Simulation summary

Y3Tl (R-3m, rhombohedral), Hg-on-Tl substitution (Hg_{Tl}), +0.75% biaxial strain in the (111) plane, 1/9 doping / LDA / density of states within about 0.4 eV of the Fermi energy: 1.229 states/eV per atom
VGa2Al8 (P-1, triclinic) / LDA / density of states within about 0.4 eV of the Fermi energy: 0.433 states/eV per atom
Sc2SbBi (Pbcm) / HSE06 / density of states within about 0.4 eV of the Fermi energy: 0.163 states/eV per atom
Mo2Ga2C (P63/mmc) / rMS-RPBEl / density of states within about 0.4 eV of the Fermi energy: 0.420 states/eV per atom
FeMn2CoNi8 (P-31m, trigonal) / PBEsol / density of states within about 0.4 eV of the Fermi energy: 1.308 states/eV per atom / spin polarization near E_F: -19.59 % / Voigt–Reuss–Hill shear modulus: 96.07 GPa / aggregate Young's modulus Y (VRH): 246.0 GPa / elastic stiffness coefficient c11: 313.8 GPa / elastic stiffness coefficient c12: 132.3 GPa
VWIrRh5 (Amm2) / r2SCAN+rVV10 / density of states within about 0.4 eV of the Fermi energy: 0.644 states/eV per atom
2H-VS2 (P63/mmc), Sc substituting for V, 1 in 8 / rev-vdW-DF2 / density of states within about 0.4 eV of the Fermi energy: 0.595 states/eV per atom / spin polarization near E_F: -10.76 % / total magnetic moment per cell: 3.014 Bohr magnetons / largest atomic spin magnetic moment: 0.713 Bohr magnetons
Heusler NbRu2Al, Sb-on-Ru substitution (Sb_{Ru}), 12.5% Sb substitution / SG4 / density of states within about 0.4 eV of the Fermi energy: 0.667 states/eV per atom
Ir3Rh (P4/mmm) / HSE06 / density of states within about 0.4 eV of the Fermi energy: 0.740 states/eV per atom
In9Ga2Sn (Pmmm), neutral In vacancy (site 6 of 6), 24-atom cell / PBEsol / density of states within about 0.4 eV of the Fermi energy: 0.454 states/eV per atom
LaZr2Ga2 (I4/mmm, tetragonal), neutral La self-interstitial (La_{i}), cell size N_atoms = 25 / WC / density of states within about 0.4 eV of the Fermi energy: 0.945 states/eV per atom
Zr3AlSe (Cmcm, orthorhombic) / PBEsol / density of states within about 0.4 eV of the Fermi energy: 0.609 states/eV per atom / Voigt–Reuss–Hill shear modulus: 52.77 GPa / aggregate Young's modulus Y (VRH): 137.0 GPa / VRH Poisson's ratio: 0.298 / v_L (polycrystal): 5.515 km/s / transverse elastic wave velocity in the polycrystal: 2.957 km/s
Au8Cu4Bi (C2/m, monoclinic), Cd-on-Au substitution (Cd_{Au}) (14-fold site), site fraction 1/16 / OFR2 / density of states within about 0.4 eV of the Fermi energy: 0.361 states/eV per atom
Sr2PtNi3Ge4 (P-4m2, tetragonal) / PBEsol / density of states within about 0.4 eV of the Fermi energy: 0.568 states/eV per atom
SrW4O12 (Im-3m), neutral W vacancy, 34-atom cell / r2SCAN / density of states within about 0.4 eV of the Fermi energy: 0.333 states/eV per atom
Co6Al5CdSi3 (P31m, trigonal), middle dopant pair / BLYP / density of states within about 0.4 eV of the Fermi energy: 0.615 states/eV per atom
Y2Ru3Cu (R-3m), neutral Cu-on-Ru antisite, 24-atom cell / LDA / density of states within about 0.4 eV of the Fermi energy: 0.915 states/eV per atom
Ti5VC3 (Cmmm), W substituting for V, 1 in 4 / PBEsol / density of states within about 0.4 eV of the Fermi energy: 0.635 states/eV per atom
Sr2Ag4BiSb3 (C222, orthorhombic) / TM / density of states within about 0.4 eV of the Fermi energy: 0.247 states/eV per atom
PdAu2Cu4Sn5 (P3m1, trigonal), Mn-on-Cu substitution (Mn_{Cu}) (site 1 of 4), site fraction 1/12 / r2SCAN / density of states within about 0.4 eV of the Fermi energy: 0.400 states/eV per atom / spin polarization near E_F: -2.24 % / largest atomic spin magnetic moment: 3.604 Bohr magnetons
PdNi5Se8 (I-4m2, tetragonal), neutral vacant Ni site (Va_{Ni}) (4-fold site), cell size N_atoms = 28 / PBEsol / density of states within about 0.4 eV of the Fermi energy: 0.563 states/eV per atom
Sc3Cu2Ga9 (Immm, orthorhombic), neutral vacant Cu site (Va_{Cu}), cell size N_atoms = 42 / HSE06 / density of states within about 0.4 eV of the Fermi energy: 0.290 states/eV per atom
NiCu2Si (I-4m2, tetragonal), neutral vacant Cu site (Va_{Cu}) (site 2 of 2), cell size N_atoms = 32 / LDA / density of states within about 0.4 eV of the Fermi energy: 0.442 states/eV per atom
Y2Pd5Ag (I4/mmm, tetragonal), Cu-on-Ag substitution (Cu_{Ag}), site fraction 1/4 / N12 (remark: doubtful) / density of states within about 0.4 eV of the Fermi energy: 0.171 states/eV per atom